DFT results

With rev-vdW-DF2//r²SCAN+rVV10, we obtain for the reaction Hf(NMe2)4 → Hf(NMe2)3* + NMe2* (Hf(NMe2)4 = tetrakis(dimethylamido)hafnium) at a full inhibitor layer of C6H6 (bound by C6H6 → C6H6*; 2.5 per nm²), less one molecule per cell, on clean Ru(0001) (1.57 nm² of surface per supercell) (remark: not checked against measurements; the inhibitors move aside, over an unknown barrier) a transition-state energy relative to the separated reactants of -0.26 eV, an activation barrier relative to the adsorbed state of 0.41 eV, a ΔE_TS, inhibited minus uninhibited surface, each at its best site of 2.30 eV and an energy change of reaction from isolated reactants to adsorbed products of -0.74 eV.
With r²SCAN+rVV10, we obtain for the reaction [CH3S]* + HfCl4 → Cl* + [CH3S]HfCl3 at a full inhibitor layer of methanethiol (bound by MeSH → CH3S* + ½ H2; 6.1 per nm²) on clean Cu(111) (1.48 nm² of surface per supercell) (remark: not checked against measurements; from a constrained structure, not a true saddle) a transition-state energy relative to the separated reactants of -0.46 eV and an activation barrier relative to the adsorbed state of 0.57 eV.
With r²SCAN+rVV10, we obtain for the reaction O-H* + TiBr4 → O-TiBr3* + HBr at a full inhibitor layer of (dimethylamino)trimethylsilane (bound by SiMe3(NMe2) + H* → SiC3H9* + C2H7N; 0.7 per nm²) on methylated a-SiO2 representing SiOCH, with surface densities of 2.8 nm⁻² for Si-CH3 and 1.4 nm⁻² for OH (1.45 nm² of surface per supercell) (remark: not checked against measurements; one patch of a glass that a learned potential made; the slab may have a lower form) a transition-state energy relative to the separated reactants of 0.53 eV, an activation barrier relative to the adsorbed state of 1.04 eV, a ΔE_TS, inhibited minus uninhibited surface, each at its best site of 0.56 eV, an energy change of reaction from isolated reactants to adsorbed products of 0.04 eV and a reaction energy including product desorption, relative to the separated reactants of 0.45 eV.
With r²SCAN+rVV10, we obtain for the reaction O-H* + HfCp(NMe2)3 → O-Hf(C5H5)(NMe2)2* + HNMe2 (HfCp(NMe2)3 = (cyclopentadienyl)tris(dimethylamido)hafnium) at a full inhibitor layer of isopropanol (bound by iPrOH + OH* → C3H7O* + H2O; 5.0 per nm²), less one molecule per cell, on non-crystalline HfO2 with 6.7 surface OH groups per square nanometer (1.19 nm² of surface per supercell) (remark: not checked against measurements; from a constrained structure, not a true saddle; one patch of a glass that a learned potential made) a transition-state energy relative to the separated reactants of 3.56 eV, an activation barrier relative to the adsorbed state of 4.26 eV and a ΔE_TS, inhibited minus uninhibited surface, each at its best site of 5.29 eV.
With RPBE//r²SCAN+rVV10, we obtain for the reaction IiPr → C9H15N2* + H* (by C-H scission, on the surface's metal atoms; IiPr = 1,3-diisopropylimidazol-2-ylidene) on clean (100) surface of TiN (1.16 nm² of surface per supercell) (remark: r2SCAN+rVV10 missed its lab check on barriers) a transition-state energy relative to the separated reactants of 2.03 eV.
With rev-vdW-DF2//r²SCAN+rVV10, we obtain for the reaction [C2H3O2]* + Mo(C6H6)2 → [C2H3O2]Mo(C6H6)* + C6H6 at a full inhibitor layer of acetic acid (bound by AcOH → C2H3O2* + ½ H2; 7.4 per nm²), less one molecule per cell, on bare W(110) (1.48 nm² cell) (remark: not checked against measurements; a lower path may exist; a structure isn't fully relaxed; from a constrained structure, not a true saddle; the top may be a constrained point on the way into the layer; the true top may be higher) a transition-state energy relative to the separated reactants of 2.98 eV.
With HSE06-D3(BJ)//r²SCAN+rVV10, we obtain for the reaction [C6H6N]* + Ru(tmm)(CO)3 → [C6H6N]Ru(tmm)(CO)2* + CO (Ru(tmm)(CO)3 = tricarbonyl(trimethylenemethane)ruthenium) at a full inhibitor layer of aniline (bound by aniline + OH* → C6H6N* + H2O; 3.9 per nm²), less one molecule per cell, on non-crystalline Ta2O5 with 4.7 surface OH groups per square nanometer (1.27 nm² of surface per supercell) (remark: not checked against measurements; from a constrained structure, not a true saddle; one patch of a glass that a learned potential made; the slab has a lower form) a transition-state energy relative to the separated reactants of 1.78 eV and an activation barrier relative to the adsorbed state of 2.43 eV.
Calculations on the reaction Mo(NtBu)2(NMe2)2 → Mo(NtBu)(NMe2)2* + NtBu* (Mo(NtBu)2(NMe2)2 = bis(tert-butylimido)bis(dimethylamido)molybdenum) at a full inhibitor layer of butanethiol (bound by BuSH → C4H9S* + ½ H2; 5.9 per nm²) on clean Mo(110) (1.54 nm² of surface per supercell) with rev-vdW-DF2//r²SCAN+rVV10 (remark: not checked against measurements; a surface atom is drawn up, over an unknown barrier; the top may be a constrained point on the way into the layer) yield a transition-state energy relative to the separated reactants of 8.40 eV and a ΔE_TS, inhibited minus uninhibited surface, each at its best site of 12.60 eV.
With r²SCAN+rVV10, we obtain for the reaction [C6H6N]* + Mo(C6H6)2 → [C6H6N]Mo(C6H6)* + C6H6 at a full inhibitor layer of aniline (bound by aniline + OH* → C6H6N* + H2O; 4.5 per nm²) on non-crystalline Al2O3 with 7.2 surface OH groups per square nanometer (1.11 nm² of surface per supercell) (remark: not checked against measurements; a higher saddle may lie on the way; a structure isn't fully relaxed; from a constrained structure, not a true saddle; one patch of a glass that a learned potential made; the slab has a lower form) a transition-state energy relative to the separated reactants of 4.86 eV.
Calculations on the reaction O-[C4H12NSi]* + TiCl4 → O-TiCl3* + [C4H12NSi]Cl* at a full inhibitor layer of bis(dimethylamino)dimethylsilane (bound by SiMe2(NMe2)2 + H* → SiC4H12N* + C2H7N; 2.0 per nm²), less one molecule per cell, on amorphous TiO2 with 4.1 OH per nm² (1.46 nm² cell) with optB88-vdW//r²SCAN+rVV10 (remark: not checked against measurements; one patch of a glass that a learned potential made) yield a transition-state energy relative to the separated reactants of -0.09 eV, an activation barrier relative to the adsorbed state of 0.99 eV and an energy change of reaction from isolated reactants to adsorbed products of -0.92 eV.
Calculations on the reaction [C4H10O3Si]H* + MoO2Cl2 → [C4H10O3Si]MoO2Cl* + HCl at a full inhibitor layer of butyltrihydroxysilane (bound by Si(nBu)(OH)3 + NH2* → SiC4H11O3* + NH3; 3.4 per nm²) on a-Si3N4 with 4.3 NH2/nm² and 4.3 NH/nm² (1.16 nm² of surface per supercell) with r²SCAN+rVV10 (remark: not checked against measurements; an unconfirmed saddle; its edge-sharing tetrahedra may be unusually reactive; one patch of a glass that a learned potential made; the slab has a lower form) yield a transition-state energy relative to the separated reactants of 0.05 eV and an activation barrier relative to the adsorbed state of 0.64 eV.
Calculations on the etch step (*Si)2SiCl2 + Cl(g) → (*Si)SiCl3 + *Si• (Cl• breaking the Si-Si back bond; once the site has reacted with 1 Cl2) on Si(100)(2×1)-Cl, one Cl atop each dimer atom (periodic surface cell, 1.18 nm² in area) with HSE06-D3(BJ)//r²SCAN+rVV10 with a ωB97M-V cluster correction (remark: r2SCAN+rVV10 missed its lab check on barriers; includes the strain of a crowded layer; semilocal DFT tends to lower or remove radicals' barriers; the path was followed in a higher electronic state; the saddle may be that of another motion; without the halogen atom's spin-orbit coupling) yield a transition-state energy relative to the separated reactants of -0.12 eV.